Calculated properties

[DFT-PBEsol] clean Si(111)-2×2 with adatoms, band of the antisymmetric Si-H stretch of SiH2 bonded to C and Si (one mode per cell) at the reacting site after the step SiH3CH3(g) → SiH2CH3* + H* (at an adatom and the nearest rest atom (bare Si and bare Si)), cell area 1.5 nm² (remark: not checked against measurements; the product may have lower forms; rough, from few k-points): total in-plane IR intensity per cell (both components added) = 130 km/mol